We ran HSE06 on r2SCAN+rVV10 geometries on a freestanding (100)-oriented nonpolar Pbcn Hf₀.₅Zr₀.₅O₂ thin film with a thickness of 5 cation layers (indexing cell: 4.9 × 5.7 × 5.2 Å, cation order: alternating Hf/Zr planes, adsorbates: none) (remark: not checked against measurements; the k-mesh can miss a band edge) and found that its ionization energy averaged over both surfaces is 8.32 eV, its depth of the conduction band minimum below the vacuum level, averaged over both faces is 2.77 eV and its theoretical bandgap (counting any surface states) is 5.5 eV. We ran one-shot HSE06 on r2SCAN+rVV10 orbitals and geometries on a free-standing HfO₂ slab (parent phase: tetragonal P42/nmc, orientation: (100), cation layers: 8) (indexing cell 3.6 Å × 3.6 Å × 5.2 Å, H₂O uptake of 5 per 37 Å² per side) (remark: not checked against measurements; it may have no barrier to the lower form; some molecules are loosely bound and turn easily; sensitive to the arrangement of H; only metastable; the k-mesh can miss a band edge) and found that its ionization energy averaged over both surfaces is 6.83 eV, its depth of the conduction band minimum below the vacuum level, averaged over both faces is 0.68 eV and its theoretical bandgap (counting any surface states) is 6.2 eV.